ωB97M-V/SMD//B3LYP-D4 gives TS3 for Ta–O bond cleavage in TaO(OH)2-OTaO(OH)2 (Ta2O5 cluster model) by aqueous H2PO4⁻ (3 further explicit waters, etchant at 1 mol/L, a path on which the metal first binds the new group; at this point: Ta-O breaks) a Ta-O Wiberg bond order (bond to the leaving group) of 0.04, an intrinsic atomic orbital charge on the central Ta of 1.92 e and an intrinsic atomic orbital charge on the leaving O of -0.84 e.
ωB97M-V/SMD//B3LYP-D4 predicts that the 3rd TS of Ta-O scission in Ta2O5 wet etching (etchant HF, water solvent, cluster model TaO(OH)2-OTaO(OH)2) (3 further explicit waters, etchant at 1 mol/L, a path on which the metal first binds the new group; at this point: Ta-O breaks) has a Ta-O Wiberg bond order (bond to the leaving group) of 0.04, an intrinsic atomic orbital charge on the central Ta of 2.08 e and an intrinsic atomic orbital charge on the leaving O of -0.82 e.
ωB97M-V/SMD//B3LYP-D4 predicts that intermediate 2 of the aqueous TaO(OH)2-OTaO(OH)2 + HF reaction (Ta-O bond breaking, cluster model of Ta2O5) (3 further explicit waters, etchant at 1 mol/L, a path on which the metal first binds the new group; at this point: with the bond whole and a new group other than water on the metal) has a Ta-O Wiberg bond order (bond to the leaving group) of 0.45, an intrinsic atomic orbital charge on the central Ta of 1.96 e, an intrinsic atomic orbital charge on the leaving O of -0.81 e and a Ta-F Wiberg bond order (new bond) of 0.61.
ωB97M-V/SMD//B3LYP-D4 gives the first intermediate in the aqueous cleavage of the Ta-O bond of TaO(OH)2-OTaO(OH)2 (a cluster model of Ta2O5) by HF2⁻ with NH4⁺ (3 further explicit waters, etchant at 1 mol/L, its parts already together, a path on which the metal first binds the new group; at this point: with the bond whole and a new group other than water on the metal) a Ta-O Wiberg bond order (bond to the leaving group) of 1.02, an intrinsic atomic orbital charge on the central Ta of 2.08 e, an intrinsic atomic orbital charge on the leaving O of -0.80 e and a Ta-F Wiberg bond order (new bond) of 0.61.